tetragonal ordered Si<sub>0.5</sub>Ge<sub>0.25</sub>Sn<sub>0.25</sub> (P-4m2, #115), +2% biaxial strain in the (001) plane
functional: GFN1-xTB (tight binding)
strain energy per atom: 5.453 meV per atom
average in-plane stress (tensile positive): 1.738 GPa

monoclinic copper gallium tungsten oxide (CuGaW<sub>2</sub>O<sub>8</sub>) (P2, #3), +0.75% biaxial strain in the (100) plane
functional: CHGNet 0.3.0 (machine-learned potential)
strain energy per atom: 0.702 meV per atom
average in-plane stress (tensile positive): 1.306 GPa

L11 PtCu, +2% uniaxial strain along [0001]
functional: MEAM (force field)
strain energy per atom: 2.217 meV per atom
uniaxial stress σ (positive in tension): 2.557 GPa

Ba2ZrTiO6 (Pmm2), +1% biaxial strain in the (001) plane
functional: WC
strain energy per atom: 2.969 meV per atom
average in-plane stress (tensile positive): 3.343 GPa

rhombohedral BiSb<sub>3</sub>Te<sub>6</sub> (R3m, #160), -3% biaxial strain in the (0001) plane
functional: PBE+D3(BJ)
strain energy per atom: 13.75 meV per atom
average in-plane stress (tensile positive): -2.193 GPa

Re3Ir (I4/mmm), -2% biaxial strain in the (001) plane
functional: MACE-MPA-0 (machine-learned potential)
strain energy per atom: 23.60 meV per atom
average in-plane stress (tensile positive): -13.30 GPa

trigonal Cd<sub>2</sub>Hg<sub>2</sub>S<sub>3</sub>Se (P3m1, #156), +1% biaxial strain in the (10-10) plane
functional: DFT-PBE
strain energy per atom: 1.109 meV per atom
average in-plane stress (tensile positive): 0.670 GPa

rhombohedral B<sub>5</sub>P<sub>3</sub>As<sub>2</sub> (R3m, #160), +3% uniaxial strain along [0001], other dimensions held
functional: GFN1-xTB (tight binding)
strain energy per atom: 12.09 meV per atom
uniaxial stress σ (positive in tension): 10.11 GPa